With PBEsol on HSE06 geometries, we obtain for an oxygen–silicon divacancy in α-quartz SiO2 (charge -1, spin 1/2, about C1 symmetry, nucleus: Si with 4 O at 1.59 to 1.65 Å, 1.59 Å from the atom with the most spin) (remark: the isotropic part lacks core polarization) an isotropic ²⁹Si hyperfine coupling a of 20.6 MHz and an axial ²⁹Si hyperfine coupling b (A∥ = a + 2b) of -1.98 MHz.
Calculations on Re at an interstitial site in c-Si (charge 0, spin 1/2, about D2 symmetry, nucleus: Si with 4 Si at 2.36 Å, 6.08 Å from the atom with the most spin, mean of 8 alike) with HSE (remark: sensitive to the k-mesh; the isotropic part lacks core polarization) yield an isotropic ²⁹Si hyperfine coupling a of -7.18 MHz and an axial ²⁹Si hyperfine coupling b (A∥ = a + 2b) of -0.47 MHz.